First-principles data

1. otherwise H-covered Si(001)-2×1 with unrebonded SB steps, reaction SiH2Cl* + H* → SiH2* + HCl(g) (elimination from an adsorbed fragment; the group's Cl leaves with the other site's H) at two neighbouring atoms of a step's edge (Si-SiH2Cl and Si-H), 4.73 nm² cell: r2SCAN+rVV10 (remark: the path's product lies well above the lowest) ΔZPE of reaction (to separated products) -0.09 eV